Computed values

crystal, symmetry, case, method, remark, result, experimental value
MoHfCN(11-20), P3m1, film thickness 4.5 Å, r²SCAN, -, surface energy 2.82 J/m2, -
Lu4IrCuZn2, R-3m, "(10-10) surface, 4.1 Å film", PBEsol, -, surface energy 1.45 J/m2, -
wurtzite InAs, P63mc, "(11-20) surface, 10.7 Å film", PET-OMat-S (machine-learned potential), -, surface energy 0.40 J/m2, "InAs (F-43m): surface energy 0.43 J/m² (single crystal, (110) face, indentation)"
β-NaFeO2-type zinc germanium nitride(100), -, film thickness 13.6 Å, PBE, doubtful: it includes the strain energy of another functional's geometry, surface energy 1.77 J/m2, -
ordered Sb2S1.5Te1.5, Cm, "ultrathin sheet, 1-layer-thick film", PBE+D3(BJ), -, ionization energy 5.07 eV, -
CoMnBe2(110), Fm-3m, film thickness 3.7 Å, MACE-MPA-0 (machine-learned potential), -, surface energy 2.07 J/m2, -
WTaC2, P-6m2, -, r²SCAN, -, volume 11.0 Å³/atom, -
SnZrS2Te2, P3m1, "neutral tin on the tellurium site (next to 3 Sn), 24-atom supercell", PBE+D3(BJ), -, density of states within about 0.4 eV of the Fermi level 0.343 states/eV per atom, -
TaNbC, P3m1, -, PET-OMAD-S (machine-learned potential), -, energy of formation -0.60 eV/atom, -
CsRbGa2S4, C2, "(100) surface, 17.7 Å film", PBE, -, electron affinity 2.47 eV, -
chalcopyrite zinc silicon arsenide(110), I-42d, film thickness 4.0 Å, PBEsol, -, ionization energy 5.53 eV, -
ordered NbAs0.75P0.25, C2, "tungsten replacing niobium (site 1 of 3), 1 out of 16", r²SCAN, -, lattice constant a 4.840 Å; lattice constant b 11.64 Å; lattice constant c 4.841 Å; mean distance from the doped site to its 6 nearest neighbours 2.577 Å; change in volume per atom -0.635 %, -